Calculated properties

We ran EV93 on Cu4Pd5V(110) surface (P4/mmm, #123) (8.5 Å film) and found that its net magnetic moment μ is 0.19 Bohr magnetons per atom.
We ran DFT-PBEsol on the (100) surface of NpAsTe (P4/nmm) (6.1 Å film) and found that its net magnetic moment μ is 1.14 Bohr magnetons per atom.
We ran DFT-r2SCAN on Ni2Fe2Mn (P4/mmm, #123) and found that its net magnetic moment μ is 2.16 Bohr magnetons per atom.
We ran DFT-PBEsol on W2Co3Pt4 (C2/m) and found that its net magnetic moment μ is 0.30 Bohr magnetons per atom.
When Cu4Pt3Co (C2, #5) is calculated with DFT-HSE06, the net magnetic moment μ is 0.35 Bohr magnetons per atom.
We ran r2SCAN+rVV10 on MnNaRb2F6(100) surface (I4/mmm, #139) (11.7 Å film) and found that its net magnetic moment μ is 0.40 Bohr magnetons per atom.
When RuCaSr2O6 (Fm-3m, #225) is calculated with HSEsol (remark: not the ground state), the net magnetic moment μ is 0.20 Bohr magnetons per atom.
When CoIr2Sc3(10-10) surface (P-3m1, #164) (11.6 Å film) is calculated with DFT-HSE06, the net magnetic moment μ is 0.19 Bohr magnetons per atom.
We ran r2SCAN+rVV10 on the (100) surface of NaNiO2 (Pmmn) (11.2 Å film) and found that its net magnetic moment μ is 0.35 Bohr magnetons per atom.
We ran r2SCAN+rVV10 on Ni2Co2Pt4Mn (Immm, #71) and found that its net magnetic moment μ is 1.13 Bohr magnetons per atom.
We ran DFT-HSE06 on double perovskite Ba2NiMoO6 (Fm-3m) and found that its net magnetic moment μ is 0.20 Bohr magnetons per atom.
When the (100) surface of Fe5O8 (C2/m) (4.8 Å film) is calculated with DFT-r2SCAN, the net magnetic moment μ is 1.08 Bohr magnetons per atom.
When a (001)-oriented slab of TiErGe (about 8 Å thick, with Gd for the outermost Er) is calculated with DFT-r2SCAN, the net magnetic moment μ is 2.66 Bohr magnetons per atom.
We ran TASK on Cr2As (P4/nmm, #129) and found that its net magnetic moment μ is 1.75 Bohr magnetons per atom.
We ran HSE06+D3(BJ) on CoMn2O6 (C2/m, #12) (remark: not the ground state) and found that its net magnetic moment μ is 0.78 Bohr magnetons per atom.
When the (101) surface of CrPt (P4/mmm) (13.0 Å film) is calculated with DFT-PBEsol (remark: not the ground state; doubtful: the cells may be in different spin or electronic states, so their differences needn't come from the stated change), the net magnetic moment μ is 0.08 Bohr magnetons per atom.